First-principles data

We ran RPBE + a Boltzmann size-effect model on Nb3Be2 [P4/mbm] (averaged over orientations, single crystal with fully diffuse surfaces) (remark: not checked against measurements; its bulk resistivity comes from a calculation that missed its lab check) and found that its 295 K resistivity of a 5 nm-thick film is 52.3 uOhm cm, its 295 K resistivity of a 10 nm-thick film is 47.2 uOhm cm, its 295 K resistivity of a 20 nm-thick film is 44.8 uOhm cm and its 295 K resistivity of a 50 nm-thick film is 43.5 uOhm cm. When an O atom (bonded to 4 In at 2.14 to 2.35 Å) in amorphous form of In2O3 (defect-free, quenched sample 1) is calculated with r2SCAN (remark: such values missed their lab check; a learned potential made the glass), the C_Q(¹⁷O) is -2.18 MHz and the EFG asymmetry parameter η is 0.84. We ran r²SCAN+rVV10 on Sr-doped, O-deficient tetragonal ZrO2 (P42/nmc) with Sr on 3.12% of cation sites and compensating vacancies on 1.56% of O sites (clamped to the polar phase's (001) plane at 0% biaxial strain, in its own lowest orientation, one quasi-random Zr31SrO63 cell) and found that its density ρ is 5.972 g/cc and its effective frequency of the polar phonons is 176 cm-1. When an In atom (bonded to 5 O; 2.89 Å from the defect) at interstitial H (charge -1; as H on metal; nearest metals Zn at 1.7 Å, In at 2.1 Å, Zn at 2.9 Å, In at 2.9 Å and Ga at 3.3 Å) in amorphous InGaZnO4 of low density (4.75 g/cm³) is calculated with HSE06 on r²SCAN geometries (remark: such values missed their lab check, which had only other elements; a learned potential made the glass; usually not the lowest form at this charge), the ¹¹⁵In C_Q is -292 MHz. When the aqueous cleavage of the Ti-N bond of Ti(OOH)(OH)2-NHTi(OH)3 (a cluster model of titanium nitride in peroxide) by HF with H3O⁺ (3 further explicit waters, etchant at 1 mol/L, its parts already together, an alternative to the lowest path found, a path on which the metal first binds the new group) is calculated with LC-ωPBE-D3(BJ)/SMD//B3LYP-D4 (remark: this method missed its lab check; rough, as a constrained structure stands in for a saddle; the metal has fewer neighbors than in many solids, so may react far more easily than its film; the metal may hold too few waters; ωB97M-V's barriers on metals are below measured ones; forms with a further bridge, which can be much lower, were left out), the activation free energy at 25 °C (largest rise from the reactants or any earlier minimum) is 29.4 kJ mol⁻¹. When a threefold-coordinated Si with two C and one N neighbours and an unpaired dangling bond, near the nitrided SiO2/4H-SiC(11-20) interface (0.6 Å into the 4H-SiC from interface 1, total charge 0, reaction: Si• + HF → Si-F + H) is calculated with HISS (remark: one path at one site in one model; the products have a lower arrangement; not checked against measurements), the ΔE_FS vs. DB⁰ + HF(g) is -0.26 eV. When dissociative electron attachment to gas-phase AlCl2(OCH2CF3) producing AlCl2⁻ and OCH2CF3 is calculated with B2GP-PLYP-D3(BJ)//ωB97X-D3(BJ) (remark: not checked against measurements), the minimum energy thermochemically required for the reaction at 0 K is 2.80 eV. We ran r²SCAN+rVV10 on GaN (wurtzite), Zn content 16.7% and Zr content 16.7% of cation sites (stress-free, one quasi-random Ga32Zn8Zr8N48 cell) (remark: not checked against measurements) and found that its thickness-extensional coupling factor squared, k_t² is 8.2 %. When a neutral C atom on N's site in H-covered GaN(0001)-2×2 with N adatoms (1.05 nm² cell) is calculated with r²SCAN+rVV10 (remark: includes a rearrangement of the surface; the polar slab has an unscreened field), the mean length of the C atom's bonds to the host (in an adatom's place) is 2.03 Å. When a rutile TiO2 supercell (8 formula units) with 2 Y and 1 Mo substituting for Ti atoms (lowest arrangement found, stress-free, space group Imm2, the ideal rutile cell's axes a ≤ b) is calculated with r²SCAN+rVV10 (remark: not checked against measurements; undoped rutile TiO2 comes out much too soft; includes local shifts around the defects), the polar displacement parallel to a averaged over titanium sites is 0.045 Å, the b component of the average Ti polar displacement is 0.045 Å and the average c-axis polar displacement of titanium atoms is 0.000 Å. When a Sn–vacancy defect pair (SnHf–VO) in monoclinic HfO2 (on the O site with 3 Hf neighbours at a mean 2.08 Å, net spin 0 μB at charge +2 and 1 μB at charge +1, in a metastable form at charge +2) is calculated with DD-r²SCAN (remark: one charge is never the lowest (negative U); the host also self-traps holes; such barriers missed their lab check, and real ones can be far lower), the ΔE_b for hole capture, q = +1 (classical, from potential energy curves along the configuration coordinate) is 0.91 eV and the Marcus hole-capture barrier, q = +1 is 0.71 eV. We ran r²SCAN+rVV10 on rock salt AlN with In on 41.7% of the cation sites (stress-free, one quasi-random Al28In20N48 cell) (remark: this method missed its lab check) and found that its energy referenced to the wurtzite polymorph is 537.2 meV per formula unit. We ran scalar-relativistic Hartree-Fock on the argon–hafnium neutral-atom pair in isolation (lowest electronic state found, spin-unrestricted) (remark: unlike r2SCAN's) and found that its net number of unpaired spins at a separation of 0.45 Å is 2, its net number of unpaired spins at a separation of 0.5 Å is 2, its net number of unpaired spins at a separation of 0.6 Å is 2, its net number of unpaired spins at a separation of 0.7 Å is 2, its net number of unpaired spins at a separation of 0.8 Å is 2 and its net number of unpaired spins at a separation of 0.9 Å is 2. We ran r²SCAN+rVV10 on AlN (wurtzite), Mg content 8.33% and Sn content 8.33% of cation sites (stress-free, one quasi-random Al40Mg4Sn4N48 cell) and found that its effective coordination number of aluminum is 4.0, its mean interatomic distance from Al to its bonded neighbors is 1.895 Å, its effective coordination number of magnesium is 4.0, its mean interatomic distance from Mg to its bonded neighbors is 2.046 Å, its effective coordination number of tin is 4.0 and its mean interatomic distance from Sn to its bonded neighbors is 2.043 Å. We ran PBEsol + Landauer transport on B at the (10-11)[1-210] symmetric tilt grain boundary in hcp Ru (interstitial, 1.52 solute atoms per nm²) (remark: the same calculation in r2SCAN missed its lab check on pure metals' clean boundaries; may not be converged) and found that its additional specific resistance due to the solute is 0.103 fΩ m², its specific resistance is 0.386 fΩ m², its mean electron reflectivity is 38.4 % and its conductance per area from the Landauer formula is 0.9950 ×10¹⁵ S/m². We ran optB88-vdW//rev-vdW-DF2 on Hf2Si [I4/mcm, no. 140] (remark: not checked against measurements) and found that its harmonic ΔG of formation at 200 °C is -0.652 eV per atom, its harmonic ΔG of formation at 300 °C is -0.648 eV per atom and its harmonic ΔG of formation at 400 °C is -0.644 eV per atom. We ran RPBE + dilute-defect thermodynamics on Rh vacancy in RhSi [P213] (remark: the same calculation in r2SCAN missed its lab check on diffusion in compounds) and found that its E_f^eff (300 °C, stoichiometric) is 1.02 eV, its effective formation energy at 300 °C with 0.2 at.% excess Rh is 2.02 eV and its effective formation energy at 300 °C with 0.2 at.% excess Si is 0.00 eV. We ran scalar-relativistic ωB97M-V on the neon–vanadium neutral-atom pair in isolation (lowest electronic state found, relative to the separate atoms) (remark: not checked against measurements) and found that its two-body interaction energy at 1.5 Å separation is 4.816 eV, its two-body interaction energy at 1.6 Å separation is 2.983 eV, its two-body interaction energy at 1.8 Å separation is 1.208 eV, its two-body interaction energy at 2 Å separation is 0.575 eV, its two-body interaction energy at 2.2 Å separation is 0.340 eV and its two-body interaction energy at 2.4 Å separation is 0.233 eV. When one Ne atom in BPSG dielectric containing three boron and two phosphorus atoms per 14 silicon atoms (represented by Si28B6P4O75) (at one cell's bottleneck, in a ring of 7 Si, 1 B, 3 P and 11 O atoms, centred 2.42 Å from the nearest atom of the undisturbed glass, closest contact Ne to O 2.53 Å) is calculated with PBE0-D3(BJ) on r²SCAN+rVV10 geometries (remark: not checked against measurements; the glass is a bond-switching model), the bottleneck energy of the easiest permeation path through the glass, relative to the permeant in vacuum is 0.25 eV and the energy barrier for diffusion along the easiest path through the glass (highest point minus lowest-energy site) is 0.31 eV. We ran ωB97X-D3(BJ) on gaseous SnFCl3⁺ (doublet, cation of: trichlorofluorotin) and found that its lowest Hirshfeld atomic spin density among the Cl atoms is -0.01 and its maximum Hirshfeld spin population ρ_s(Cl) is 0.50. When the gas-phase dissociative electron attachment e⁻ + iPr-amd → (CH3)2CHNC(CH3)NC(CH3)2 + H⁻ (parent molecule: the neutral radical of the N,N'-diisopropylacetamidinato ligand) is calculated with ωB97M-V//ωB97X-D3(BJ) (remark: not checked against measurements), the minimum energy thermochemically required for the reaction at 0 K is 0.55 eV. When Cl migration by the interstitial mechanism in Mo3Al [Pm-3n] is calculated with PBEsol on rescaled r²SCAN geometries (remark: not checked against measurements), the migration barrier for 3D diffusion without ZPE correction is 0.35 eV and the 3D diffusion barrier with r2SCAN zero-point correction is 0.34 eV. When La-substituted wurtzite GaN (8.33% cation-site substitution) ((0001) film at +1% biaxial strain, one quasi-random Ga44La4N48 cell) is calculated with LDA (remark: the same calculation in r2SCAN+rVV10 missed its lab check), the ε∞ (E ⊥ c) is 6.26 and the ε∞ (E ∥ c) is 6.32. When the gas-phase dissociation GaMe2(NEtMe)⁻ → GaMe2⁻ + NEtMe is calculated with ωB97M-V//ωB97X-D3(BJ) (remark: not checked against measurements; the ion is at best metastable), the dissociation energy D_0 is 2.17 eV. When the reaction N-H* + Ru(EtCp)(NC4H4) → N-Ru(EtCp)* + pyrrole (Ru(EtCp)(NC4H4) = (ethylcyclopentadienyl)(pyrrolyl)ruthenium) on AlN(0001) with 75% of the surface Al atoms bearing NH2 and 25% bearing NH3 (1.00 nm² cell) is calculated with r²SCAN+rVV10 (remark: not checked against measurements; other bonds change too; the polar slab has an unscreened field), the ΔE_rxn (separated reactants → adsorbed products) is 0.82 eV, the reaction energy from the separated reactants to the separated products is 1.40 eV and the byproduct desorption energy, E_des is 0.58 eV. We ran r²SCAN on r²SCAN+rVV10 geometries on the reaction Si-O + HF → Si-F + H-O of one molecule with one Si-O bond in porous organosilicate glass (SiCOH) with a CH3:Si ratio of 2:3 (Si27C18O45H54 model) (at one 1.62 Å bond picked as typical, with the attacked Si bonded to 3 O and 1 C, and the leaving O to 2 Si at an angle of 141° to the bond) (remark: the same calculation in r2SCAN+rVV10 missed its lab check on reaction energies; the glass is a bond-switching model) and found that its overall reaction energy from the free gas molecule and guest-free glass to the product (negative if downhill) is -0.09 eV. When Co(cyclo[CCHCHCHCH]) adsorbed on Si-terminated CoSi2(111) is calculated with RPBE//rev-vdW-DF2 (remark: the same calculation in rev-vdW-DF2 missed its lab check), the ΔE_f (vs. Co(s), CH4(g), H2(g)) is 6.20 eV. When a slab model of the orthorhombic Pca21 ZrO2 (101) surface (free-standing, 8 cation layers) (polar axis c, with 3 × (O replaced by NH) on each face per 37 Å² cell, faces named by its polarization as cut) is calculated with r²SCAN on r²SCAN+rVV10 geometries (remark: not checked against measurements), the energy of the parent bulk crystal relative to the bulk monoclinic (P21/c) phase is 50.0 meV per cation. When the gas-phase reaction AlHCl2 → AlCl2 + H is calculated with a collision-limit estimate on r²SCAN-D4//PBE0-D3(BJ) (remark: not checked against measurements), the log10 k_∞ (s⁻¹), upper bound, 200 °C is -20.2, the log10 k_∞ (s⁻¹), upper bound, 300 °C is -13.8 and the log10 k_∞ (s⁻¹), upper bound, 400 °C is -9.3. When Sn on Ga's site next to a vacancy of N in wurtzite GaN [P63mc] (net spin 1 μB at charge +1 and 0 μB at charge 0) is calculated with DD-r²SCAN, the (+1/0) charge transition level above the VBM is 2.87 eV and the (+1/0) charge transition level below the CBM is 0.82 eV. We ran HSE06-D3(BJ)//r²SCAN+rVV10 on the reaction H2(g) + Br* → H* + HBr(g) (exchange with a surface group; the two bonds swap partners) at a surface Si atom on Si(111):Br (1.15 nm² cell) (remark: not checked against measurements; a higher saddle may lie on the way) and found that its ΔE‡ (from the adsorbed state) is 1.47 eV, its E_TS − E(separated reactants) is 2.24 eV, its barrier for the back reaction of the adsorbed products is 1.76 eV and its overall reaction barrier, maximum energy rise from any state to a subsequent state, including product desorption is 2.24 eV. When an O atom (bonded to 2 In and 1 Ga; 3.30 Å from the defect) at an O vacancy holding one H (charge +1; as H on metal; the missing O was bonded to 1 Ga and 2 Zn; nearest metals Ga at 1.8 Å, Zn at 2.0 Å, Zn at 2.3 Å, Zn at 2.9 Å and Zn at 3.2 Å) in amorphous phase of In-Ga-Zn-O with 5:1:3 cation stoichiometry is calculated with HSE06 on r²SCAN geometries (remark: such values missed their lab check; a learned potential made the glass), the C_Q(¹⁷O) is -4.21 MHz.